| Formula | Space group | System | Theory | Remark | Result | experiment |
|---|---|---|---|---|---|---|
| orthorhombic perovskite ScNdO₃ | - | - | r2SCAN | 4f moments left out | net magnetic moment 0.00 μB per atom | - |
| monoclinic VTi₂O₄ | C2/m | temperature: 300, grain: 50 | Boltzmann equation in r2SCAN+U | without scattering by spins | mean lattice thermal conductivity at 300 K by the Boltzmann equation in r2SCAN+U 18.99 W/(m K); lattice thermal conductivity in its worst direction at 300 K by the Boltzmann equation in r2SCAN+U 13.60 W/(m K); ratio of the best direction's lattice thermal conductivity to the worst's at 300 K by the Boltzmann equation in r2SCAN+U 1.66; mean lattice thermal conductivity in r2SCAN+U at 300 K in grains of 50 nm 10.0 W/(m K) | - |
| rhombohedral AlSbO₃ | R3̄ | - | r2SCAN | - | electronic permittivity by r2SCAN 3.66 | - |
| monoclinic SrP₂ | P2₁/c | - | r2SCAN+rVV10 | - | formation energy -0.96 eV per atom | - |
| AuSiP | R3m | - | HSE06+D3 | - | net magnetic moment 0.00 μB per atom | - |
| rhombohedral MgSnB₂O₆ | R3̄ | - | HSE06+D3 | - | formation energy -2.45 eV per atom | - |
| monoclinic Ti₅La₄Si₄O₂₂ | C2/m | - | r2SCAN | - | volume 12.1 Å³ per atom | - |
| TlNbS2 | P-6m2 | (0001) surface | r2SCAN | - | work function 2.90 eV | - |
| cubic SnS₂ | Fd3̄m | - | r2SCAN | - | density 4.27 g/cm³; energy above competing phases -79 meV/atom; cohesive energy 3.54 eV/atom | SnS2 (P-3m1): density = 4.5 g/cm³ (288 to 298 K), cohesive energy = 3.49 eV per atom (heats of formation) |
| monoclinic GaMgAgSe₃ | Cm | - | r2SCAN+rVV10 | - | volume 25.1 Å³ per atom | - |
| orthorhombic Zr₄CN | Imma | - | PBEsol | - | shear modulus 51 GPa; Young's modulus 137 GPa | - |
| orthorhombic Na₂Si₂S₅ | Cmcm | - | a photodiode's simulation (drift-diffusion, with HSE06's gap and AMSET on r2SCAN's bands) | - | bandwidth-efficiency product 0.00 GHz; quantum efficiency at 355 nm 0.00 % | - |